crystal  case  method  remark  Eb (positive if bound) vs. interstitial F 5.2 Å into amorphous La₂O₃, EF at the valence band maximum of amorphous La₂O₃ [eV]
O vacancy with added F near the amorphous La₂O₃/amorphous SiO₂ interface  d_int = 1.8 Å (in a-La₂O₃, from interface #1)  HSE  one site in one model; the defect moves or rebonds away from this site; a lower structure may be missing; includes a wider rearrangement of the stack; an unsure charge correction; not checked against measurements  3.03